DFT results

Crystal	Space group	System	Functional	Result
CaNiPdGeSi	P4/nmm	1 + 1 superlattice	DFT-HSE06	volume 17 Å³ per atom
FeMoV6	Pm-3	-	MACE-MPA-0 (machine-learned potential)	v_L (polycrystal) 5.534 km/s; aggregate shear-wave velocity V_S 2.651 km/s; Debye temperature Θ_D from the average sound velocity 376.3 K
SnSeS	Pc	2 + 2 superlattice	PBEsol+D3(BJ)	electron effective mass m* 0.30 mₑ
MnSeTe	-	sheet, two layers, parallel, Se over Se	DFT-PBEsol	theoretical band-gap energy 0.0 eV